Computed values

IrBi₂ (P2₁/c) by GGA-PBEsol → shortest interatomic distance d_min 2.692 Å
SnGeSiN4 (P21/m) by GGA-PBEsol → shortest interatomic distance d_min 1.727 Å
lithium hafnate (Li₂HfO₃) (C2/m) by LDA → shortest interatomic distance d_min 1.882 Å
aluminum tantalate (AlTaO₄) (C2/m) by GGA-PBEsol → shortest interatomic distance d_min 1.813 Å
AuLiTe₄ (P2/c) by GGA-PBEsol → shortest interatomic distance d_min 2.663 Å
TaAsP (C2/m) by GGA-PBEsol → shortest interatomic distance d_min 2.387 Å
TaNb3AsP3 (Cm) by GGA-PBEsol → shortest interatomic distance d_min 2.494 Å
monoclinic triiron tetraselenide (C2/m) by GGA-PBE → shortest interatomic distance d_min 2.363 Å